Computed values

| Compound | System | Functional | Remark | Result |
|---|---|---|---|---|
| amorphous Ga2O3 | O atom (bonded to 3 Ga; 3.46 Å from the defect) (the lower in shift of 2 such) at interstitial H (charge +1; as a hydroxyl; nearest metals Ga at 2.3 Å, Ga at 2.3 Å, Ga at 2.5 Å, Ga at 2.5 Å and Ga at 3.1 Å) | r2SCAN | not checked against measurements; a learned potential made the glass; without the cell's charged background, about 0.2 eV higher per unit of positive charge; with the core hole its sign may differ | initial-state ΔBE(O 1s) vs. the O mean in the defect-free film -0.30 eV; initial-state chemical shift of the O 1s XPS binding energy from the same atom's defect-free value 0.18 eV |
| a-GaZnO (Ga:Zn = 1:1) | O vacancy holding one H (charge -1; with two electrons trapped on metals) | r2SCAN | not checked against measurements; a learned potential made the glass; without the cell's charged background, about 0.2 eV higher per unit of positive charge; with the core hole its sign may differ; some sites may ionize in a larger cell; some sites aren't minima in HSE06; some sites include a lasting rearrangement of the glass | mean of 27 per-site averages of the initial-state O 1s XPS binding energy shift for oxygen within 4 Å of the defect, with respect to the same atoms in its absence -0.11 eV; O 1s core-level shift ΔEB in the initial-state approximation, averaged over all O within 4 Å of the defect and referenced to those atoms without the defect (lowest value among 27 sites) -0.25 eV; maximum over 27 defect sites of the mean initial-state O 1s core-level binding-energy shift of O atoms within 4 Å of the defect, relative to the same atoms without the defect 0.17 eV |
| amorphous Ga-Zn oxide (Ga:Zn = 2:1) | O atom (bonded to 1 Ga and 2 Zn; 3.83 Å from the defect) at an O vacancy with one H 3.4 Å away (charge +1; as H on metal; the missing O was bonded to 2 Ga and 1 Zn; the metals nearest to the vacant site are Ga at 1.7 Å, Ga at 2.0 Å, Zn at 2.1 Å, Ga at 3.3 Å and Zn at 3.4 Å) | r2SCAN | not checked against measurements; a learned potential made the glass; without the cell's charged background, about 0.2 eV higher per unit of positive charge; with the core hole its sign may differ | initial-state ΔBE(O 1s) vs. the O mean in the defect-free film -0.10 eV; initial-state chemical shift of the O 1s XPS binding energy from the same atom's defect-free value 0.42 eV |
| a-InGaZnO (In:Ga:Zn = 2:1:2) | O atom (of a hydroxyl; neighbours Ga at 1.96 Å (which has 5 O), In at 2.26 Å (6 O), In at 2.26 Å (6 O); H at 1.004 Å; 1.0 Å from the defect) at interstitial H (charge +1; as a hydroxyl; nearest metals Ga at 2.5 Å, Ga at 2.5 Å, Zn at 2.6 Å, In at 2.7 Å and In at 2.7 Å) | r2SCAN | not checked against measurements; a learned potential made the glass; includes a lasting rearrangement of the glass; without the cell's charged background, about 0.2 eV higher per unit of positive charge; with the core hole its sign may differ | initial-state ΔBE(O 1s) vs. the O mean in the defect-free film 1.06 eV; initial-state chemical shift of the O 1s XPS binding energy from the same atom's defect-free value 1.32 eV |
| a-InZnO (In:Zn = 1:3) | O atom (bonded to 2 In and 2 Zn; 2.10 Å from the defect) at an O vacancy holding two H (charge 0; as two H on metals; the missing O was bonded to 3 In and 1 Zn; nearest metals In at 1.7 Å, Zn at 2.3 Å, In at 2.4 Å, In at 2.7 Å and In at 3.6 Å) | r2SCAN | not checked against measurements; a learned potential made the glass; with the core hole its sign may differ | initial-state ΔBE(O 1s) vs. the O mean in the defect-free film 0.04 eV; initial-state chemical shift of the O 1s XPS binding energy from the same atom's defect-free value 0.28 eV |
| a-GaZnO (Ga:Zn = 1:2) | O atom (bonded to 2 Ga and 2 Zn; 3.64 Å from the defect) at interstitial H (charge -1; as a hydroxyl; nearest metals Zn at 2.4 Å, Zn at 2.5 Å, Zn at 2.6 Å, Zn at 2.6 Å and Ga at 3.2 Å) | r2SCAN | not checked against measurements; a learned potential made the glass; metals trap two of the electrons, and in HSE06 such forms are almost never as stable as charge +1; includes a lasting rearrangement of the glass; without the cell's charged background, about 0.2 eV higher per unit of positive charge; with the core hole its sign may differ | initial-state ΔBE(O 1s) vs. the O mean in the defect-free film -0.20 eV; initial-state chemical shift of the O 1s XPS binding energy from the same atom's defect-free value -0.56 eV |
| a-InGaZnO (In:Ga:Zn = 2:3:1) | O atom (bonded to 1 In and 2 Ga; 2.52 Å from the defect) at an O vacancy holding two H (charge +2; as one H on metal and a hydroxyl; the missing O was bonded to 2 In and 1 Ga; nearest metals Ga at 1.8 Å, In at 2.1 Å, In at 2.5 Å, Ga at 2.9 Å and Zn at 3.1 Å) | r2SCAN | not checked against measurements; a learned potential made the glass; without the cell's charged background, about 0.2 eV higher per unit of positive charge; with the core hole its sign may differ | initial-state ΔBE(O 1s) vs. the O mean in the defect-free film 0.20 eV; initial-state chemical shift of the O 1s XPS binding energy from the same atom's defect-free value 0.49 eV |
| a-InGaZnO (In:Ga:Zn = 1:3:6) | O atom (bonded to 1 In and 2 Ga; 3.49 Å from the defect) at an O vacancy with one H 2.4 Å away (charge -1; as H on metal; the missing O was bonded to 2 In, 1 Ga and 1 Zn; the metals nearest to the vacant site are In at 1.7 Å, Ga at 1.9 Å, Zn at 2.3 Å, In at 2.6 Å and Zn at 3.4 Å) | r2SCAN | not checked against measurements; a learned potential made the glass; it may ionize in a larger cell; metals trap two of the electrons, and in HSE06 such forms are almost never as stable as charge +1; without the cell's charged background, about 0.2 eV higher per unit of positive charge; with the core hole its sign may differ | initial-state ΔBE(O 1s) vs. the O mean in the defect-free film 0.05 eV; initial-state chemical shift of the O 1s XPS binding energy from the same atom's defect-free value 0.07 eV |